{"formula": "Ba3InSn2O9", "sg": "P-3m1", "xc": "r2SCAN", "enthalpy of formation [eV/atom]": -2.32}
{"formula": "AgCa₃Ge₃", "sg": "#63", "xc": "r2SCAN", "enthalpy of formation [eV/atom]": -0.62}
{"formula": "Mn₅KS₈", "sg": "#2", "xc": "r2SCAN", "enthalpy of formation [eV/atom]": -0.99}
{"formula": "Sn₄Pd₄Ba₃", "sg": "#71", "xc": "r2SCAN", "enthalpy of formation [eV/atom]": -0.70}